DFT results

rhombohedral NbLiS3(11-20) slab (R3c), film thickness 9.5 Å
functional: SevenNet-l3i5 (machine-learned potential)
surface energy: 0.27 J/m2